DFT results

MnZn in P4/mmm, #123 (at the lattice parameters of MnAl) was studied in TPSS, where its calculated electronic band gap equals 0.00 eV.